Calculated properties

ScVIr6 [P4/mmm], +2.25% shear strain between [100] and [001]
functional: LDA (VWN)
calculated energy gap: 0.00 eV

α-UCdO$_4$, (0001) in-plane biaxial strain of +3%
functional: DD-RSH-CAM
calculated energy gap: 4.55 eV

YScCu2O4 [P-3m1], -2.4% biaxial strain in the (0001) plane
functional: GGA-PBEsol
calculated energy gap: 2.45 eV

Na2 O1 [R$\bar{3}$m]
functional: HSE
calculated energy gap: 2.24 eV